Computed values

| formula | symmetry | case | method | remark | result |
|---|---|---|---|---|---|
| beta-Ga2O3 | C2/m | Mn on Ga's site, octahedral Ga site, charge +1, 3 unpaired electrons | r²SCAN | - | Mn displacement from the ideal lattice site 0.05 Å |
| interstitial Rh in amorphous Si$_{4}$O$_{5}$N$_{2}$ | - | energetically preferred site of each cell, arithmetic mean over cells | HSE06 on r2SCAN geometries | not checked against measurements; a learned potential made the glass | (+1/0) defect level above the top of the valence band 1.99 eV; (0/−1) defect level above the top of the valence band 3.48 eV |
| AuAl2 | Fm-3m | Br migration by the interstitial mechanism | PBEsol + harmonic transition-state theory on rescaled r2SCAN geometries and vibrations | not checked against measurements; the lowest interstitial has a host atom off its site, which may take a high barrier to reach; in the undisturbed crystal it would dissolve less, bind to vacancies much more strongly and perhaps move faster; the barrier differs much at the rougher settings that chose the path; most of the impurity would be trapped at vacancies, so a measured diffusivity would be lower; reaching this path from the most stable site may cost more | base-10 logarithm of the diffusivity D (m²/s) at 100 °C -14.8; base-10 logarithm of the diffusivity D (m²/s) at 400 °C -11.5; base-10 logarithm of the diffusivity D (m²/s) at 800 °C -9.9; apparent activation energy of the diffusion coefficient at 400 °C 0.56 eV; log10 of the diffusion pre-exponential factor D$_{0}$ (m²/s) at 400 °C -7.3 |
| a-In–Ga–Zn–O with cation ratio In:Ga:Zn = 2:1:1 | - | O atom (neighbours Zn at 2.05 Å (which has 4 O), In at 2.15 Å (6 O), In at 2.17 Å (6 O), In at 2.20 Å (3 O); 3.39 Å from the defect) at an O vacancy (charge 0; the missing O was bonded to 1 In and 2 Ga; nearest metals In at 1.5 Å, Ga at 1.7 Å, Ga at 2.8 Å, Zn at 3.2 Å and Zn at 3.3 Å), 1 eV broadening, energies calibrated against the measured ZnO peak | LAK with a full core hole on r2SCAN geometries | not checked against measurements; a learned potential made the glass | O K-edge XANES peak height (absolute cross section, peak 1 of 4) 0.88 Mb; O K-edge absorption cross section at the 2nd of 4 peaks 0.85 Mb; O K-edge XANES intensity at the top of peak 3 of 4 (as a cross section) 0.54 Mb; absolute height of the 4th of 4 oxygen K-edge XAS peaks 0.33 Mb |
| amorphous In-Zn mixed oxide with a molar In-to-Zn ratio of 1:2 | - | Zn atom (bonded to 4 O; to 5 O without the defect; 3.92 Å from the defect) at an O vacancy (charge +2; the missing O was bonded to 2 In and 2 Zn; nearest metals Zn at 1.9 Å, In at 1.9 Å, Zn at 2.0 Å, In at 2.5 Å and Zn at 3.0 Å) | r²SCAN | such values missed their lab check; a learned potential made the glass | C_Q (e²qQ/h) of ⁶⁷Zn 26.7 MHz; η$_{Q}$ 0.46 |
| sphalerite zinc(II) selenide | - | point defect Sb$_\text{Zn}$, q = +1, n$_{def}$ = 1 × 10²⁰ cm⁻³, no scattering by free carriers | r2SCAN + T-matrix and Boltzmann transport | this method missed its lab check on dopants that give free carriers; the defect's scattering is probably a little low | average phonon-defect scattering rate at 0.5 THz due to force-constant changes only 0.91 ns⁻¹; average phonon-defect scattering rate at 1 THz due to force-constant changes only 84 ns⁻¹; average phonon-defect scattering rate at 1.5 THz due to force-constant changes only 92 ns⁻¹; average phonon-defect scattering rate at 2 THz due to force-constant changes only 58 ns⁻¹; average phonon-defect scattering rate at 3 THz due to force-constant changes only 30 ns⁻¹ |
| rock-salt magnesia | - | point defect C$_\text{O}$, μ$_{tot}$(q = +3) = 1 μB, μ$_{tot}$(q = +2) = 2 μB, q = +3 in a metastable atomic configuration | DD-r2SCAN | it has rearranged away from the named sites; one charge is never the lowest (negative U) | mass-weighted displacement ΔQ between charge states +3 and +2 5.80 amu^½ Å; largest atom displacement on changing charge state, +3/+2 1.09 Å |
| gas-phase ligand exchange Rh(C2H4)2(acac) + AlCl3 → Rh(C2H4)2Cl + Al(acac)Cl2 | - | acac: acetylacetonate | ωB97M-V//ωB97X-D3(BJ) | not checked against measurements | enthalpy of the singlet transition state for step 1 of 2 relative to the separated reactants at 298 K -36.6 kJ/mol |
| 5-layer stack of H-MoTe2 in AbA CaC BcB CaC AbA stacking | - | stacking written from the bottom layer up, anion sites capitalized | rev-vdW-DF2 | not checked against measurements | ⟨φ⟩_2 − ⟨φ⟩_1 (layer averages of the electrostatic potential at the atoms, numbered from the lowest layer) 65.6 mV; ⟨φ⟩_3 − ⟨φ⟩_2 (layer averages of the electrostatic potential at the atoms, numbered from the lowest layer) 55.6 mV; ⟨φ⟩_4 − ⟨φ⟩_3 (layer averages of the electrostatic potential at the atoms, numbered from the lowest layer) -55.6 mV; ⟨φ⟩_5 − ⟨φ⟩_4 (layer averages of the electrostatic potential at the atoms, numbered from the lowest layer) -65.6 mV |
| copper dialuminide (CuAl$_{2}$) | I4/mcm | Sb diffusion via vacancies, substitutional on the Al site, paired with an Al vacancy, chemical potentials limited by the elemental phases or spontaneous vacancy formation, competing compounds neglected | RPBE on r2SCAN geometries | the same calculation in r2SCAN missed its lab check; an upper bound; diffusion in real samples may be far faster | E$_{a}$ for diffusion, equilibrium c$_{v}$, Cu-rich 1.50 eV; E$_{a}$ for diffusion, equilibrium c$_{v}$, Al-rich 1.72 eV |
| SiO$_{2}$(101) (α-cristobalite, 4.9 single silanols/nm²) | - | band of the bend of OH bonded to Si (mixed with the bend of CH bonded to two C and Ru; the 2nd highest in wavenumber of 3 such; one mode per cell) at the reacting site before the step O-Ru(C5H5)(CO)2* + H2O → O-Ru(OH)(CO)2* + CpH (earlier: RuCpEt(CO)2 binds at O-H and loses Et as C2H6), cell area 1.6 nm² | rev-vdW-DF2 | not checked against measurements | IR intensity per cell with the field normal to the surface 7.6 km/mol |
| free-standing TiO$_{2}$ in the rutile structure (P42/mnm, (001) slab, thickness = 10 cation layers) | - | (2×2) cell, 8 HF(ads)/84 Å² on each side | r2SCAN+rVV10 | not checked against measurements | magnitude of the in-plane cation–anion polar displacement at the film center 0.025 Å; magnitude of the out-of-plane cation off-centering relative to the anions at the slab center 0.000 Å |
| vaporization of solid Mo$_{2}$Cl$_{10}$ to Mo$_{2}$Cl$_{10}$(g) | - | P21/c phase, molecular solid, 4 formula units in each primitive cell | rev-vdW-DF2 | this method missed its lab check on differences between like compounds; the crystal's electronic state is unsure | zero-point energy contribution to the sublimation enthalpy -1.3 kJ/mol |
| uncovered (111) face of aluminum | - | band of the umbrella of CH3 bonded to N (2 modes per cell) at the reacting site after the step SiMe3(NMe2) → SiMe3* + NMe2*, cell area 1.1 nm² | rev-vdW-DF2 | such values missed their lab check in r2SCAN+rVV10; the product may have lower forms | harmonic vibrational frequency (intensity-weighted average) 1399 cm-1 |
| wurtzite gallium(III) nitride | - | Fe$_\text{Ga}$-Li$_\text{Ga}$ associate, charge 0, spin 5/2, about C1 symmetry, nucleus: N with 3 Ga at 1.94 to 1.96 Å and 1 Li at 2.30 Å, 3.84 Å from the atom with the most spin | PBEsol on HSE06 geometries | the ground state is unsure; may be spin-contaminated; not a gapped ground state in this method | ¹⁴N Fermi contact hyperfine constant 2.91 MHz; ¹⁴N anisotropic hyperfine constant b (A∥ = a + 2b) 4.58 MHz; ¹⁴N nuclear quadrupole coupling constant 1.85 MHz; site spin magnetisation (Voronoi-cell integration) 0.499 electrons |
| amorphous Ga-Zn mixed oxide with a molar Ga-to-Zn ratio of 1:1 | - | O vacancy holding one H (charge 0; as H on metal; the missing O was bonded to 1 Ga and 3 Zn; nearest metals Zn at 1.7 Å, Zn at 2.0 Å, Ga at 2.2 Å, Zn at 2.7 Å and Zn at 3.0 Å) | LAK on r2SCAN geometries | not checked against measurements; a learned potential made the glass; it may ionize in a larger cell; this form is never the stable one in HSE06 | standard deviation of the full EPR spectrum due to In, Ga and H hyperfine splittings 5.4 mT; standard deviation of the full EPR spectrum due to In, Ga and H hyperfine splittings excluding the largest-contributing nucleus 4.3 mT; spin delocalization (participation ratio, fraction of the ~160-atom cell) 0.051 |
| amorphous In-Zn mixed oxide with a molar In-to-Zn ratio of 1:5 | - | Zn atom (bonded to 4 O; 2.37 Å from the defect) at interstitial H (charge +1; as a hydroxyl; nearest metals Zn at 2.4 Å, Zn at 2.4 Å, Zn at 2.5 Å, Zn at 2.6 Å and Zn at 2.7 Å) | HSE06 on r2SCAN geometries | such values missed their lab check; a learned potential made the glass; includes a lasting rearrangement of the glass | C_Q (e²qQ/h) of ⁶⁷Zn -15.1 MHz |
| otherwise clean Ge(001)-2×1 with an in-plane strain of −1.5% | - | reaction GeH3* → GeH2* + H* (decomposition of an adsorbed fragment; the group's H moves to a surface Ge atom that is three or more bonds from its site) at the two atoms of one dimer (Ge-GeH3 and Ge-H), 2.48 nm² surface cell | transition-state theory on r2SCAN+rVV10 | this method missed its lab check on barriers; a lower path may exist | log k (base 10, s⁻¹), 300 °C 1.9; log k (base 10, s⁻¹), 400 °C 3.5; log k (base 10, s⁻¹), 500 °C 4.7 |
| C$_{2}$H$_{5}$(a) → CH$_{3}$(a) + CH$_{2}$(a), CoSi$_{2}$(110), Co/Si termination | - | - | optB88-vdW//rev-vdW-DF2 | the same calculation in rev-vdW-DF2 missed its lab check | forward barrier E$_{a}$,fwd, referenced to the adsorbed reactant 1.50 eV |
| interstitial Si in amorphous Ru$_{80}$P$_{20}$ | - | seeded in the largest open-volume sites and relaxed, site-averaged | r²SCAN | not checked against measurements; a learned potential made the glass | solution energy relative to bulk Si -0.59 eV |
| amorphous-phase LaAlO$_{3}$ | - | reaction Al-O + H2O → Al-OH + H-O of one molecule with one Al-O bond, one representative site: d(Al–O) = 1.78 Å, attacked Al neighbors 4 O, leaving O neighbors 2 Al + 1 La, ∠Al–O–X = 114°, 122° from this bond | transition-state theory on r2SCAN+rVV10 | not checked against measurements; a learned potential made the glass; other bonds change too; the search is unsure in glasses with a metal; no tunnelling or back reaction | log₁₀ k$_{eff}$ (effective rate per bond in s⁻¹, equilibrium with 1 bar gas, 400 °C) -3.9; log₁₀ k$_{eff}$ (effective rate per bond in s⁻¹, equilibrium with 1 bar gas, 900 °C) -0.2 |
| HfSSe (Se-Hf-S from the bottom) on ZrS$_{2}$ bilayer in AbC BcA stacking | - | stacking sequence read from the bottom up, capital letters denote anions, lattice-matched by strain | optB86b-vdW | not checked against measurements | vacuum-aligned VBM (upper-side vacuum) -5.841 eV; conduction band minimum relative to the top vacuum level -5.420 eV |
| Si(OCH$_{3}$)$_{2}$(OH)$_{2}$ + H$_{2}$O → Si(OCH$_{3}$)(OH)$_{3}$ + CH$_{3}$OH (gas-phase protonolysis) | - | - | transition-state theory with Eckart tunneling on ωB97M-V//ωB97X-D3(BJ) | this method missed its lab check on rates | log₁₀ reaction probability per collision (100 °C, high-pressure limit) -16.7; log₁₀ reaction probability per collision (200 °C, high-pressure limit) -14.4; log₁₀ reaction probability per collision (300 °C, high-pressure limit) -12.9; log₁₀ reaction probability per collision (400 °C, high-pressure limit) -11.8 |
| amorphous Ga-Zn mixed oxide with a molar Ga-to-Zn ratio of 2:1 | - | O atom (neighbours Ga at 1.76 Å (which has 4 O), Ga at 1.77 Å (4 O); 3.58 Å from the defect) at an O vacancy (charge +2; the missing O was bonded to 3 Ga and 1 Zn; nearest metals Ga at 2.4 Å, Ga at 2.4 Å, Ga at 2.5 Å, Zn at 2.7 Å and Zn at 3.0 Å) | r2SCAN ΔSCF | not checked against measurements; a learned potential made the glass; includes a lasting rearrangement of the glass; without the cell's charged background, about 0.2 eV higher per unit of positive charge | O 1s binding energy relative to the average for oxygen in the defect-free film -0.62 eV |
| IGZO (InGaZnO$_{4}$) | P2/m | F$_\text{O}$-Li$_\text{Zn}$ associate, cation-ordered structure, O site coordinated by 3 In + 1 Zn, average distance 2.12 Å, total magnetic moment 1 μB for q = +1 and 0 μB for q = 0, metastable configuration for q = +1 | HISS | from an extrapolated curve; such values missed their lab check | relaxation energy in charge state +1, from the equilibrium geometry of charge state 0 1.19 eV; Huang–Rhys S of the final charge state +1 after a vertical transition at the geometry of charge state 0 34 |
| cubic boron arsenide | F-43m | As$_\text{B}$-H$_\text{i}$ associate, charge 0, C3v symmetry, atom: the defect's H, with 1 As as neighbours | r²SCAN | - | ω$_{E}$ (stiffest axis, all other atoms clamped) 1856 cm-1; Einstein wavenumber along the intermediate principal axis (all other atoms fixed) 1008 cm-1; ν̃_E (softest axis, all other atoms fixed) 1007 cm-1 |
| Ge4SeS3 | P-1 | Sb on Se's site, an ordered alloy | r2SCAN+rVV10 | this charge state isn't settled | Bader charge of the Sb atom in charge state +1 0.20 e |
| a-In–Ga–Zn–O with cation ratio In:Ga:Zn = 2:1:3 | - | O atom (neighbours Zn at 2.08 Å (which has 4 O), In at 2.11 Å (4 O), In at 2.11 Å (5 O), In at 2.35 Å (6 O); 1.98 Å from the defect) at an O vacancy (charge +2; the missing O was bonded to 2 In and 2 Zn; nearest metals Zn at 2.1 Å, In at 2.3 Å, In at 2.3 Å, Zn at 2.4 Å and Zn at 3.5 Å) | LAK ΔSCF on r2SCAN geometries | not checked against measurements; a learned potential made the glass; without the cell's charged background, about 0.2 eV higher per unit of positive charge | O 1s binding energy relative to the average for oxygen in the defect-free film -0.04 eV |
| reaction NiCp(NO)(g) + 11 O3(g) → Ni(s) + 5 CO2(g) + 3/2 H2(g) + NO(g) + 11 O2(g) + H2O(g) | - | - | rev-vdW-DF2 | this method missed its lab check, putting depositions too far uphill | ΔE$_{rxn}$ (electronic) -36.18 eV; reaction free energy at 200 °C with each gas at 1 bar -41.28 eV; reaction free energy at 300 °C with each gas at 1 bar -42.33 eV; reaction free energy at 400 °C with each gas at 1 bar -43.36 eV |
| amorphous In-Ga mixed oxide with a molar In-to-Ga ratio of 1:2 | - | O atom (bonded to 1 In and 3 Ga at 1.86 to 2.23 Å), quenched structure 8, no defects | LAK on r2SCAN geometries | such values missed their lab check; a learned potential made the glass | ¹⁷O quadrupole coupling constant (C_Q) 2.42 MHz |
| uncovered (110) face of molybdenum | - | band of the symmetric Si-C stretch of CH3 bonded to Mo and Si (one mode per cell) at the reacting site after the step SiHMe3 → SiMe3* + H*, cell area 1.1 nm² | PBEsol | not checked against measurements; the product may have lower forms | IR intensity per cell with the field normal to the surface 2.5 km/mol |
| amorphous In-Ga-Zn oxide (In:Ga:Zn = 3:2:1) | - | O atom (neighbours Ga at 1.84 Å (which has 4 O), Ga at 1.92 Å (5 O), In at 2.08 Å (6 O)), defect-free, quenched sample 3, 1 eV broadening, energy scale calibrated to ZnO's measured peak | LAK with a full core hole on r2SCAN geometries | not checked against measurements; a learned potential made the glass | O K-edge XANES peak height (absolute cross section, peak 1 of 4) 0.87 Mb; O K-edge absorption cross section at the 2nd of 4 peaks 0.80 Mb; O K-edge XANES intensity at the top of peak 3 of 4 (as a cross section) 0.81 Mb; absolute height of the 4th of 4 oxygen K-edge XAS peaks 0.61 Mb |